Computed values

formula & space group & system & functional & remark & result \\
\hline
luzonite Cu$_3$AsS$_4$ & - & Ag$_{As}$, on 1 of 4 sublattice sites & HSE12 & - & density of states within about 0.4 eV of the Fermi level 0.220 states/eV per atom \\
Hf$_8$C$_2$N$_3$ & C2/m & - & LDA & doubtful: it includes the strain energy of another functional's geometry & formation energy -1.43 eV/atom \\
SrCu$_2$AsSb & P4/nmm & Sn$_{Sb}$, on 1 of 8 sublattice sites & r²SCAN & - & lattice constant a 4.460 Å; lattice constant c 10.32 Å; mean distance from the doped site to its 5 nearest neighbours 2.626 Å; change in volume per atom -0.018 % \\
(100) ZrCoSi surface & Pnma & 6.4 Å thin film & r2SCAN+rVV10 & - & calculated band gap 0.00 eV \\
(100) Sc$_5$In$_2$Al surface & I4/mmm & 11.1 Å thin film & HSE & - & work function 3.63 eV \\
AgNi$_2$VS$_4$ & P$\bar{4}$2m & Sn$_{V}$, on 1 of 4 sublattice sites & r²SCAN & - & substitution energy 4.36 eV \\
B19 MoRh & Pmma & - & GGA-PBEsol & - & volume 14.2 Å³/atom \\
Ge$_3$Si$_2$C & P3m1 & - & GFN1-xTB (tight binding) & - & density of states within about 0.4 eV of the Fermi level 0.119 states/eV per atom \\
TaPt$_2$Si$_3$ & - & (010)-oriented film, ≈9-Å-thick layer with the outermost Ta substituted by V, indices in the ordered crystal's lattice basis & LDA & - & work function 4.20 eV \\
Zr3FeN & Cmcm & (110) surface, 12.5 Å film & LDA & - & calculated band gap 0.00 eV \\
(11$\bar{2}$0) ScZr$_2$Rh$_4$Zn surface & R$\bar{3}$m & 9.0 Å thin film & GGA-PBEsol & - & work function 4.17 eV \\
Mg$_6$Se$_4$TeS & Cm & - & r²SCAN & - & transverse speed of sound in a polycrystal 2.341 km/s; elastic Debye temperature 261.9 K \\